DFT results

1. H/Ge(111) at a coverage of one H on every top-layer Ge atom, etch step (*Ge)SiHF2 + H2O(g) → *GeH + SiHF2(OH)(g) (H2O breaking the last Si-Ge back bond), 1.25 nm² cell: HSE06-D3(BJ)//r2SCAN+rVV10 with a ωB97M-V cluster correction (remark: not checked against measurements) adsorption energy before reaction (negative if bound) -0.25 eV, reaction energy (from the separated reactants to the separated products) -0.87 eV, reaction energy (from the separated reactants to the adsorbed products, before desorption) -1.08 eV, desorption energy of the gaseous product 0.21 eV
2. Si(100)-(2×1) surface with every surface dimer terminated by one F per atom, etch step (*Ge)2SiF2 + HF(g) → (*Ge)SiF3 + *GeH (HF breaking the Si-Ge back bond; once the site has reacted with 1 F2; Ge in place of three of the site's Si neighbours), 1.18 nm² cell: HSE06-D3(BJ)//r2SCAN+rVV10 with a ωB97M-V cluster correction (remark: not checked against measurements) adsorption energy before reaction (negative if bound) -0.29 eV, reaction energy (from the separated reactants to the product) -1.09 eV
3. α-cristobalite SiO₂(101) surface with a coverage of 4.9 F/nm², etch step (*O)SiF3 + COF2(g) → *OCOF + SiF4(g) (COF2 breaking the last Si-O back bond; once the site has reacted with 2 HF), 1.63 nm² cell: rev-vdW-DF2//r2SCAN+rVV10 (remark: not checked against measurements) adsorption energy before reaction (negative if bound) -0.36 eV, reaction energy (from the separated reactants to the separated products) -0.11 eV, reaction energy (from the separated reactants to the separated products, at the best site found) -0.28 eV, reaction energy (from the separated reactants to the adsorbed products, before desorption) -0.33 eV
4. clean Ge(001)-2×1, reaction SiH2Cl2(g) → SiHCl2* + H* (dissociative adsorption; SiHCl2 goes to the Ge atom and H to the Si atom) at the two atoms of one dimer (bare Ge and bare Si), 2.56 nm² cell: rev-vdW-DF2//r2SCAN+rVV10 (remark: not checked against measurements) adsorption energy before reaction (negative if bound) -0.43 eV, reaction energy (from the separated reactants to the product) -1.72 eV
5. otherwise H-terminated 4H-SiC(0001) with bilayer steps, reaction SiH2Cl2(g) → SiHCl2* + H* (dissociative adsorption; SiHCl2 goes to the C atom and H to the Si atom) at an atom of a step's edge and a top atom bonded to it (bare C and bare Si), 2.62 nm² cell: ωB97M-V//r2SCAN+rVV10 (remark: not checked against measurements) adsorption energy before reaction (negative if bound) -0.78 eV, reaction energy (from the separated reactants to the product) -2.82 eV
6. β-Si₃N₄(0001) surface with 6.0 NH₂ groups and 6.0 NH groups per nm², etch step (*N)2GeF2 + H2O(g) → (*N)GeF2(OH) + *NH (H2O breaking the Ge-N back bond; once the site has reacted with 1 HF; Ge in place of the reacting Si atom; the site also has a dative bond to *NH2), 1.50 nm² cell: r2SCAN+rVV10 (remark: not checked against measurements) adsorption energy before reaction (negative if bound) -0.67 eV, reaction energy (from the separated reactants to the product) -0.39 eV
7. hydroxylated monoclinic HfO₂(001) with 7.6 bridging OH/nm², reaction O-H* + ZrCp(NMe2)3 → O-Zr(C5H5)(NMe2)2* + HNMe2 (first ligand exchange), 1.06 nm² cell: rev-vdW-DF2//r2SCAN+rVV10 (remark: not checked against measurements) adsorption energy before reaction (negative if bound) -0.89 eV, reaction energy (from the separated reactants to the separated products) -1.58 eV, reaction energy (from the separated reactants to the separated products, at the best site found) -1.99 eV, reaction energy (from the separated reactants to the adsorbed products, before desorption) -1.38 eV
8. otherwise clean GaAs(001)-c(4×4)α, reaction PH3(g) + CH3* → PH2* + CH4(g) (exchange with a surface group; the molecule's H atom bonds to the surface group's C atom, and the rest of the molecule stays on the surface) at a surface Ga atom, a neighbouring As bears H, the dimer is the middle one of its block, 1.28 nm² cell: HSE06-D3(BJ)//r2SCAN+rVV10 (remark: not checked against measurements) adsorption energy before reaction (negative if bound) -0.80 eV, reaction energy (from the separated reactants to the separated products) 0.13 eV, reaction energy (from the separated reactants to the adsorbed products, before desorption) -0.10 eV, desorption energy of the gaseous product 0.23 eV
9. amorphous AlOF, ligand transfer F* + Hacac → acac* + HF, which hands acac to a top Al atom (originally bonded to 4 F and 2 O), 1.39 nm² cell: ωB97M-V//r2SCAN+rVV10 (remark: not checked against measurements; one site of one small amorphous model; the starting site has a lower form) adsorption energy before reaction (negative if bound) -1.44 eV, reaction energy (from the separated reactants to the separated products, in the surface's lowest form found) -0.78 eV
10. clean Si₀.₇₅Ge₀.₂₅(001)-(2×1) with ain-plane = a_Si (ε = −1.0%), reaction BH3(g) → BH2* + H* (dissociative adsorption) at the two atoms of one dimer (bare Ge and bare Ge), 2.36 nm² cell: RPBE//r2SCAN+rVV10 (remark: not checked against measurements; one random arrangement of the alloy) adsorption energy before reaction (negative if bound) -0.93 eV, reaction energy (from the separated reactants to the product) -0.84 eV
11. mixed-dimer (2×4) reconstruction of otherwise bare GaP(001), reaction PH3(g) + CH3* → PH2* + CH4(g) (exchange with a surface group; the molecule's H atom bonds to the surface group's C atom, and the rest of the molecule stays on the surface) at a surface Ga atom, a neighbouring P bears H, 2.36 nm² cell: ωB97M-V//r2SCAN+rVV10 (remark: not checked against measurements) adsorption energy before reaction (negative if bound) -0.60 eV, reaction energy (from the separated reactants to the separated products) -0.79 eV, reaction energy (from the separated reactants to the adsorbed products, before desorption) -0.93 eV, desorption energy of the gaseous product 0.15 eV
12. OH/H-terminated AlN(101̄0), with one OH per surface Al and one H per surface N, reaction O-H* + Hf(NMe2)4 → O-Hf(NMe2)3* + HNMe2 (first ligand exchange), 0.93 nm² cell: rev-vdW-DF2//r2SCAN+rVV10 (remark: not checked against measurements) adsorption energy before reaction (negative if bound) -1.11 eV, reaction energy (from the separated reactants to the separated products) -1.40 eV, reaction energy (from the separated reactants to the separated products, at the best site found) -1.56 eV, reaction energy (from the separated reactants to the adsorbed products, before desorption) -2.43 eV, desorption energy of the gaseous product 1.03 eV